| crystal | case | functional | remark | r‡(Zr–Cl) for the reacting atoms [Å] | r‡(Zr–W) for the reacting atoms [Å] | r‡(Cl–W) for the reacting atoms [Å] |
|---|---|---|---|---|---|---|
| W (110), bare | reaction ZrCl4 → ZrCl3* + Cl* at a full inhibitor layer of butanethiol (bound by BuSH → C4H9* + S* + ½ H2; 2.7 per nm²), slab cell with a surface area of 1.48 nm² | r2SCAN+rVV10 | the inhibitors move aside, over an unknown barrier | 3.07 | 3.12 | 2.49 |